{"compound": "hexagonal YNi2Ga", "space_group": "P6_3/mmc, No. 194", "system": "neutral vacancy on the nickel sublattice (VNi), 32-atom cell, from the pure elements", "method": "PET-OMat-S (machine-learned potential)", "defect formation energy [eV]": 1.00}
{"compound": "monoclinic LaSc3Al8", "space_group": "Cm, No. 8", "system": "neutral vacancy on the aluminum sublattice (VAl) (site 4 of 4), 36-atom cell, from the pure elements", "method": "HSE06 hybrid DFT", "remark": "doubtful: it includes the strain energy of another functional's geometry", "defect formation energy [eV]": 2.02}
{"compound": "rhombohedral Ba2La2CoTe2O12", "space_group": "R-3, No. 148", "system": "neutral fluorine interstitial defect (F_i), 38-atom cell, from the pure elements", "method": "GGA-PBEsol", "defect formation energy [eV]": -0.20}
{"compound": "monoclinic Fe4CoNi11", "space_group": "C2/m, No. 12", "system": "neutral vacancy on the nickel sublattice (VNi) (site 2 of 5), 48-atom cell, from the pure elements", "method": "r2SCAN meta-GGA", "defect formation energy [eV]": 1.77}
{"compound": "Sr3Nb4O12", "space_group": "Im-3", "system": "neutral Nb vacancy, 38-atom cell, from the pure elements", "method": "GGA-PBEsol", "defect formation energy [eV]": 7.36}
{"compound": "trigonal Na2SO3 (sodium sulfite)", "space_group": "P-3, No. 147", "system": "neutral sodium on the sulfur site (NaS), 36-atom cell, from the pure elements", "method": "r2SCAN meta-GGA", "defect formation energy [eV]": 6.48}
{"compound": "tetragonal MnPd2Ga", "space_group": "P4/mmm, No. 123", "system": "neutral vacancy on the manganese sublattice (VMn), 32-atom cell, from the pure elements", "method": "HSE06 hybrid DFT", "remark": "doubtful: it includes the strain energy of another functional's geometry", "defect formation energy [eV]": 0.79}
{"compound": "tetragonal Ba6Bi3O2", "space_group": "I4/mmm, No. 139", "system": "neutral vacancy on the oxygen sublattice (VO), 33-atom cell, from the pure elements", "method": "HSE06 hybrid DFT", "remark": "doubtful: it includes the strain energy of another functional's geometry", "defect formation energy [eV]": 3.21}
{"compound": "orthorhombic BaCa2Au2", "space_group": "Cmc2_1, No. 36", "system": "neutral vacancy on the calcium sublattice (VCa) (4-fold site), 30-atom cell, from the pure elements", "method": "r2SCAN meta-GGA", "defect formation energy [eV]": 1.31}
{"compound": "Sc3Pd12Al", "space_group": "P4/mmm", "system": "neutral Al-on-Pd antisite (site 1 of 5), 32-atom cell, from the pure elements", "method": "r2SCAN meta-GGA", "defect formation energy [eV]": -0.90}
{"compound": "tetragonal Sr4Fe3IrSi4", "space_group": "P-4m2, No. 115", "system": "neutral vacancy on the silicon sublattice (VSi) (next to 4 Fe), 24-atom cell, from the pure elements", "method": "r2SCAN meta-GGA", "remark": "doubtful", "defect formation energy [eV]": 1.61}
{"compound": "triclinic PbCd2Hg2Se5", "space_group": "P1, No. 1", "system": "neutral vacancy on the cadmium sublattice (VCd) (site 1 of 2), 30-atom cell, from the pure elements", "method": "vdW-DF-C09", "remark": "doubtful: it includes the strain energy of another functional's geometry", "defect formation energy [eV]": 2.33}
{"compound": "trigonal SnGeSeTe", "space_group": "P3m1, No. 156", "system": "neutral vacancy on the tellurium sublattice (VTe) (site 1 of 3), 48-atom cell, from the pure elements", "method": "GGA-PBEsol", "defect formation energy [eV]": 1.97}
{"compound": "monoclinic TiAl2Cl8", "space_group": "C2/c, No. 15", "system": "neutral vacancy on the aluminum sublattice (VAl), 44-atom cell, from the pure elements", "method": "r2SCAN+D3(BJ)", "defect formation energy [eV]": 1.55}
{"compound": "TiSn4S2Se8", "space_group": "P3m1", "system": "neutral S-on-Se antisite (site 2 of 8), 60-atom cell, from the pure elements", "method": "HSE06+D3(BJ)", "remark": "doubtful: it includes the strain energy of another functional's geometry", "defect formation energy [eV]": -0.21}
{"compound": "trigonal Sc2In3GaN6", "space_group": "P3m1, No. 156", "system": "neutral gallium on the indium site (GaIn) (site 1 of 3), 36-atom cell, from the pure elements", "method": "GGA-PBEsol", "defect formation energy [eV]": -0.35}
{"compound": "NbCoGe", "space_group": "F-43m", "system": "neutral Ge vacancy, 48-atom cell, from the pure elements", "method": "GGA-PBEsol", "defect formation energy [eV]": 5.66}
{"compound": "tetragonal SrMgIn2Al", "space_group": "I-4m2, No. 119", "system": "neutral vacancy on the aluminum sublattice (VAl), 25-atom cell, from the pure elements", "method": "GGA-PBEsol", "defect formation energy [eV]": 1.32}
{"compound": "Hf3SiC", "space_group": "Cmcm", "system": "neutral C vacancy, 30-atom cell, from the pure elements", "method": "r2SCAN meta-GGA", "defect formation energy [eV]": 2.64}
{"compound": "Nb3Co8Al", "space_group": "P3m1", "system": "neutral Nb vacancy (next to 1 Al, 12 Co and 3 Nb), 36-atom cell, from the pure elements", "method": "GGA-PBEsol", "defect formation energy [eV]": 3.06}
{"compound": "hexagonal Zr6GaAl", "space_group": "P-6m2, No. 187", "system": "neutral aluminum on the gallium site (AlGa), 48-atom cell, from the pure elements", "method": "HSE06 hybrid DFT", "remark": "doubtful: it includes the strain energy of another functional's geometry", "defect formation energy [eV]": 0.09}
{"compound": "BiSF", "space_group": "Pnma", "system": "neutral F interstitial, 24-atom cell, from the pure elements", "method": "DFT-LDA", "remark": "doubtful: it includes the strain energy of another functional's geometry", "defect formation energy [eV]": -0.92}
{"compound": "hexagonal TiPtAl", "space_group": "P6_3/mmc, No. 194", "system": "neutral vacancy on the titanium sublattice (VTi), 36-atom cell, from the pure elements", "method": "HSE06 hybrid DFT", "remark": "doubtful: it includes the strain energy of another functional's geometry", "defect formation energy [eV]": 2.05}
{"compound": "orthorhombic GeSi2", "space_group": "Amm2, No. 38", "system": "neutral vacancy on the silicon sublattice (VSi) (site 4 of 4), 36-atom cell, Ge-rich", "method": "MS1", "remark": "doubtful: it includes the strain energy of another functional's geometry", "defect formation energy [eV]": 3.53}